HfZrC2 (space group R-3m), neutral O interstitial, 28-atom cell, from the pure elements by GGA-PBE (remark: doubtful: it includes the strain energy of another functional's geometry) → E_f 1.39 eV
LiNbO3-type magnesium metasilicate, (11-20) facet, 4.8 Å thick film by PBEsol+D3(BJ) (remark: doubtful: it includes the strain energy of another functional's geometry) → surface energy σ 1.85 J/m²
Ge3Si3N8 (space group P-6), Al_Ge, 16.7% Al-doped by GGA-PBEsol → lattice parameter along the a axis 7.860 angstrom, lattice parameter c 2.991 angstrom, mean distance between the dopant and its 4 nearest neighbours 1.844 angstrom, ΔV_atom/V_atom 0.328 %
InGa3Se4 (space group P2_1/m), two-dimensional crystal, 1 layer thick by r2SCAN+D4 (remark: doubtful) → E_vac − E_VBM 6.04 eV